{"compound": "(110) face of bare tantalum", "system": "ordered monolayer of the alkyne C8H6 (R-C≡CH → RCC* + ½ H2, R = phenyl), packing density 5.21 molecules/nm², 2 per supercell", "method": "r2SCAN+rVV10 on rev-vdW-DF2 geometries", "remark": "this kind of calculation missed its lab check; such changes were mostly too negative", "work function shift ΔΦ on coating [eV]": -0.93}